According to MS0, CuS2 (space group Pnnm) has a density of states within about 0.2 eV of the Fermi level of 0.436 states/eV per atom.
According to DFT (PBEsol), Pd5IrAg2 (space group P2/m, monoclinic) has a density of states within about 0.2 eV of the Fermi level of 1.236 states/eV per atom, a shear modulus (Hill average) of 68.19 GPa, a Young's modulus (Hill average) of 183.4 GPa, a Poisson's ratio (Hill average) of 0.344, a longitudinal speed of sound in a polycrystal of 4.685 km/s and a transverse speed of sound in a polycrystal of 2.282 km/s.
At the rMS-RPBEl level, Si4GeC3 (space group P-43m, cubic) (under biaxial strain of +1.6% in the (001) plane) shows a density of states within about 0.2 eV of the Fermi level of 0.136 states/eV per atom, an energy relative to the unstrained cell of 5.727 meV/atom and a mean in-plane stress, positive in tension of 4.576 GPa.
At the r2SCAN meta-GGA level, B19 VPt shows a density of states within about 0.2 eV of the Fermi level of 0.949 states/eV per atom, a mean Fermi velocity of 3.382 10⁵ m/s, a Drude plasma energy (mean over directions) of 5.189 eV and a resistivity times mean free path, ρλ (mean over directions) of 7.808 10⁻¹⁶ Ω m².
According to r²SCAN+SOC, Ru4CuAl5 (space group P-6m2, hexagonal) has a density of states within about 0.2 eV of the Fermi level of 0.435 states/eV per atom.
According to DFT (PBEsol), MoPt2-type WPt2 (uniaxially strained by -0.75% along [100]) has a density of states within about 0.2 eV of the Fermi level of 0.545 states/eV per atom, a mean Fermi velocity of 5.794 10⁵ m/s, an energy relative to the unstrained cell of 1.038 meV/atom and a uniaxial stress, positive in tension of -3.163 GPa.
At the DFT-LDA level, NbPt (space group P4/mmm) shows a density of states within about 0.2 eV of the Fermi level of 0.566 states/eV per atom and a mean Fermi velocity of 6.419 10⁵ m/s.
At the DFT (PBEsol) level, NbCuIn2 (space group P4/mmm, tetragonal) shows a density of states within about 0.2 eV of the Fermi level of 0.273 states/eV per atom, a mean Fermi velocity of 5.872 10⁵ m/s, a shear modulus (Hill average) of 66.87 GPa, a Young's modulus (Hill average) of 170.7 GPa, an elastic constant C11 of 201.1 GPa and an elastic constant C12 of 80.28 GPa.
At the HSE06 hybrid DFT level, CrO (space group P42/mmc) (remark: not the ground state) shows a density of states within about 0.2 eV of the Fermi level of 0.065 states/eV per atom, a spin polarisation near the Fermi level of 81.16 % and a largest spin moment on one atom of 3.252 μB.
At the HSE12s level, ScCd2 (space group P6/mmm, hexagonal) shows a density of states within about 0.2 eV of the Fermi level of 0.625 states/eV per atom, a mean Fermi velocity of 5.994 10⁵ m/s, a shear modulus (Hill average) of 37.74 GPa, a Young's modulus (Hill average) of 94.94 GPa, an elastic constant C11 of 131.6 GPa and an elastic constant C12 of 43.53 GPa.
At the vdW-DF3-opt1 level, Ba3Sr (space group P-6m2) shows a density of states within about 0.2 eV of the Fermi level of 1.480 states/eV per atom.
According to HSE12, Zr3BN (space group R32, rhombohedral) (lattice fixed to that of Zr3CN) has a density of states within about 0.2 eV of the Fermi level of 0.344 states/eV per atom.
At the r2SCAN meta-GGA level, V6Pd2CuAu (space group Amm2, orthorhombic) (uniaxially strained by -2% along [001]) shows a density of states within about 0.2 eV of the Fermi level of 0.806 states/eV per atom, an energy relative to the unstrained cell of 1.330 meV/atom and a uniaxial stress, positive in tension of -1.819 GPa.
At the AM05 level, HfMoN2 (space group Pmmn, orthorhombic) shows a density of states within about 0.2 eV of the Fermi level of 0.523 states/eV per atom.
According to DFT (PBEsol), Nb2Co (space group I4/mcm, tetragonal) (under biaxial strain of +3% in the (110) plane) has a density of states within about 0.2 eV of the Fermi level of 0.895 states/eV per atom, an energy relative to the unstrained cell of 19.55 meV/atom and a mean in-plane stress, positive in tension of 6.657 GPa.
According to r2SCAN meta-GGA, Sr2Ir2GaSi (space group P4mm, tetragonal) has a density of states within about 0.2 eV of the Fermi level of 0.483 states/eV per atom, a Drude plasma energy (mean over directions) of 3.206 eV, a Drude plasma energy (in the basal plane) of 3.146 eV, a Drude plasma energy (along c) of 3.322 eV, a resistivity times mean free path, ρλ (mean over directions) of 21.94 10⁻¹⁶ Ω m² and a resistivity times mean free path, ρλ (in the basal plane) of 22.34 10⁻¹⁶ Ω m².
According to DFT-LDA, NaCl-type GaTe has a density of states within about 0.2 eV of the Fermi level of 0.379 states/eV per atom and a mean Fermi velocity of 12.01 10⁵ m/s.
According to vdW-DF, NiAu2CuSn2 (space group Immm) has a density of states within about 0.2 eV of the Fermi level of 0.498 states/eV per atom.
According to HSE06 hybrid DFT, Hf2CrIn (space group P4/mmm) (+2.4% uniaxial strain along [100]) has a density of states within about 0.2 eV of the Fermi level of 0.365 states/eV per atom, a mean Fermi velocity of 4.605 10⁵ m/s, an energy relative to the unstrained cell of 5.887 meV/atom and a uniaxial stress, positive in tension of 3.974 GPa.
At the LAK level, CaAuCu (space group Imm2, orthorhombic) shows a density of states within about 0.2 eV of the Fermi level of 0.339 states/eV per atom.
At the vdW-DF3-opt2 level, BaAg2Al (space group R-3m) (on the lattice of BaCu2Al) shows a density of states within about 0.2 eV of the Fermi level of 0.512 states/eV per atom and a mean Fermi velocity of 6.196 10⁵ m/s.
According to DFT (PBEsol), Au2CuAl (space group P4/mmm, tetragonal) (lattice fixed to that of Pt2CuAl) has a density of states within about 0.2 eV of the Fermi level of 0.281 states/eV per atom, a mean Fermi velocity of 10.86 10⁵ m/s, a Drude plasma energy (mean over directions) of 8.613 eV, a Drude plasma energy (in the basal plane) of 8.610 eV, a Drude plasma energy (along c) of 8.620 eV and a resistivity times mean free path, ρλ (mean over directions) of 7.816 10⁻¹⁶ Ω m².
According to r²SCAN+SOC, NbVRu (space group I4mm, tetragonal) has a density of states within about 0.2 eV of the Fermi level of 0.782 states/eV per atom and a mean Fermi velocity of 4.155 10⁵ m/s.
According to DFT-LDA, LaAg2Al2 (space group I4/mmm, tetragonal) (uniaxially strained by +2% along [110]) has a density of states within about 0.2 eV of the Fermi level of 0.605 states/eV per atom, an energy relative to the unstrained cell of 1.625 meV/atom and a uniaxial stress, positive in tension of 1.298 GPa.
At the r2SCAN meta-GGA level, Ca2RhCuGa (space group Imm2, orthorhombic) (at p = 1 GPa) shows a density of states within about 0.2 eV of the Fermi level of 0.473 states/eV per atom.
At the HSE12 level, HfPtSi (space group P63mc, hexagonal) shows a density of states within about 0.2 eV of the Fermi level of 0.156 states/eV per atom.
According to DFT-LDA, Al (space group P6/mmm, hexagonal) has a density of states within about 0.2 eV of the Fermi level of 0.415 states/eV per atom and a mean Fermi velocity of 14.64 10⁵ m/s.
According to MS-B86bl, W3Ge (space group Pm-3n, cubic) (lattice fixed to that of Cr3Ge) has a density of states within about 0.2 eV of the Fermi level of 0.322 states/eV per atom.
According to DFT-LDA, HfTi2In (space group Pmmm) has a density of states within about 0.2 eV of the Fermi level of 1.254 states/eV per atom and a mean Fermi velocity of 2.312 10⁵ m/s.
At the DFT (PBEsol) level, La2InSi (space group Fm-3m, cubic) shows a density of states within about 0.2 eV of the Fermi level of 0.882 states/eV per atom, a mean Fermi velocity of 3.815 10⁵ m/s, a Drude plasma energy (mean over directions) of 4.156 eV and a resistivity times mean free path, ρλ (mean over directions) of 14.90 10⁻¹⁶ Ω m².
According to HSE06 hybrid DFT, rhombohedral Sb (space group R-3m, rhombohedral) (applied [1-100]–[0001] shear of +2.25%) has a density of states within about 0.2 eV of the Fermi level of 0.050 states/eV per atom, an energy relative to the unstrained cell of 1.595 meV/atom and a shear stress of 0.720 GPa.
At the DFT (PBEsol) level, D022 NbPd3 shows a density of states within about 0.2 eV of the Fermi level of 0.468 states/eV per atom and a mean Fermi velocity of 4.573 10⁵ m/s.